{"formula": "amorphous InGaZnO4 of low density (5.24 g/cm³)", "case": "O atom (neighbours Zn at 1.90 Å (which has 4 O), In at 2.04 Å (4 O), In at 2.15 Å (5 O); 2.36 Å from the defect) at an O vacancy holding one H (charge 0; as H on metal; the missing O was bonded to 2 In and 1 Zn; nearest metals In at 1.8 Å, In at 1.9 Å, Zn at 2.2 Å, Zn at 2.5 Å and In at 3.5 Å)", "xc": "r²SCAN", "remark": "not checked against measurements; a learned potential made the glass; this form is never the stable one in HSE06", "isotropic ¹⁷O hyperfine coupling [MHz]": -41.1, "principal ¹⁷O hyperfine value (smallest in size) [MHz]": -25.1, "principal ¹⁷O hyperfine value (middle in size) [MHz]": -25.3, "principal ¹⁷O hyperfine value (largest in size) [MHz]": -72.8}